First-principles data

MgAg5Ga6 in C2/m, (010) surface, 13.2 Å film by DFT (LDA) => work function 4.6 eV
TaNbSi in Fmmm, #69, (110) slab, 6.6 Å film by hybrid DFT (HSE06) => work function 4.0 eV
NbNiSn in F-43m, (110) surface, 8.4 Å film by r2SCAN+rVV10 => work function 4.8 eV
Ca5Ag in C2/m, (010) surface, 7.7 Å film by DFT (PBEsol) => work function 2.8 eV
Pt₂AuTe₃ in P3̄m1, #164, (0001) slab, 5.1 Å film by r2SCAN+SOC (remark: doubtful) => work function 5.0 eV
ordered MgZr₀.₅Ti₀.₅ in P4mm, #99, (110) slab, 10.5 Å film by hybrid DFT (HSE06) => work function 3.4 eV
VCoGe in Pnma, #62, (100) slab, 14.9 Å film by DFT (PBEsol) => work function 4.1 eV
BaZn2AsSb in P4/nmm, (100) surface, 7.3 Å film by DFT (PBEsol) => work function 3.7 eV
Sc3RuPt2 in P-3m1, (10-10) surface, 11.8 Å film by DFT (PBEsol) => work function 3.6 eV
Sc4NbCo5 in P4/mmm, (110) surface, 8.7 Å film by hybrid DFT (HSE06) => work function 4.2 eV
W2MoCo3 in Pmm2, (110) surface, 4.3 Å film by DFT (r2SCAN) => work function 4.8 eV
Sc₃RhAl₃Sn₂ in P6̄2m, #189, (101̄0) slab, 6.0 Å film by hybrid DFT (HSE06) => work function 4.0 eV
Ir2NiO6 in P42/mnm, (001) surface, 9.2 Å film by DFT (r2SCAN) (remark: doubtful) => work function 5.3 eV
MgSc₄PtCu₂ in R3̄m, #166, (101̄0) slab, 4.0 Å film by HISS => work function 3.1 eV
Sc2Ni2Si in C2/c, (010) surface, 5.0 Å film by DFT (r2SCAN) => work function 3.7 eV
BaAg₃Sn in I4mm, #107, (100) slab, 5.0 Å film by mTASK => work function 2.6 eV